Calculated properties

compound	case	functional	remark	smallest-magnitude principal value of the ²⁷Al hyperfine tensor [MHz]	²⁷Al principal hyperfine constant A_ii (middle in magnitude) [MHz]	largest-magnitude principal component of A(²⁷Al) [MHz]
sapphire (Al2O3)	arsenic atom occupying an aluminum lattice site, charge +1, spin 1/2, about C3 symmetry, nucleus: Al with 6 O at 1.83 to 2.02 Å, 2.73 Å from the atom with the most spin	HSE06	this charge is never the stable one; the isotropic part lacks core polarization	-1.65	-3.29	-3.29
AlN	nitrogen antisite on the aluminum site, charge +1, spin 1/2, about Cs symmetry, nucleus: Al with 4 N at 1.86 to 1.98 Å, 2.85 Å from the atom with the most spin, mean of 2 alike	HSE06	the isotropic part lacks core polarization	4.12	4.74	8.96